{"compound": "tetragonal Mn4VFeAl2", "space_group": "P4/mmm, no. 123", "method": "WC", "remark": "doubtful", "net magnetic moment [μB per atom]": 0.63}
{"compound": "KF", "space_group": "Pm-3m", "system": "(110) surface, 13.5 Å film", "method": "DFT-PBEsol", "surface energy [J/m²]": 0.32}
{"compound": "monoclinic Ta4CrCo7", "space_group": "P2/m, no. 10", "system": "dopants on mutually distant sites", "method": "PET-OMat-S (machine-learned potential)", "interaction energy of the pair (negative for attraction) [eV]": -0.069}
{"compound": "tetragonal BaAu3Ge(100) surface", "space_group": "I4mm, no. 107", "system": "7.1-Å-thick slab", "method": "DFT-PBEsol", "density of states within about 0.2 eV of the Fermi level [states/eV per atom]": 0.408}